ScAl (Pm-3m), boron interstitial, B at its preferred site, with 2 Al and 4 Sc in its coordination shell by DFT-r2SCAN -> smallest ħω of the three localized B modes in a rigid host lattice 64 meV, B vibrational energy ħω (middle of three modes, frozen host lattice) 64 meV, highest of the three localised-mode energies of boron (frozen host) 101 meV
Ni2Al3 (P-3m1), boron hopping between interstitial positions, resting configuration: B on an Ni site, Ni pushed out, highest-energy saddle for in-plane (001) diffusion, B bonded to 3 Ni and 3 Al, Al atoms shifted from lattice positions by DFT-r2SCAN -> energy ħω of the lower of the two B modes transverse to the diffusion path (frozen lattice) 43 meV, higher B vibrational frequency ħω normal to the jump path in a rigid host lattice 69 meV
gold (Fm-3m), boron hopping between interstitial positions, at the highest-energy saddle point for 3D diffusion, B coordinated by 4 Au by DFT-r2SCAN -> energy ħω of the lower of the two B modes transverse to the diffusion path (frozen lattice) 73 meV, higher B vibrational frequency ħω normal to the jump path in a rigid host lattice 73 meV
tantalum(III) nitride (P-62m), boron interstitial, other low-energy position, B in place of a host N pushed off-site, B neighbors Ta ×5 and N ×1, B offset 0.06 Å from the nearest regular N lattice site by DFT-r2SCAN -> smallest ħω of the three localized B modes in a rigid host lattice 83 meV, B vibrational energy ħω (middle of three modes, frozen host lattice) 88 meV, highest of the three localised-mode energies of boron (frozen host) 96 meV
WC (P-6m2), B migration by the interstitial mechanism, on the way B takes a site of C and pushes that atom out, at the highest saddle for diffusion within the (001) plane, B next to 1 C, host C displaced off the lattice sites by DFT-r2SCAN -> energy ħω of the lower of the two B modes transverse to the diffusion path (frozen lattice) 91 meV, higher B vibrational frequency ħω normal to the jump path in a rigid host lattice 108 meV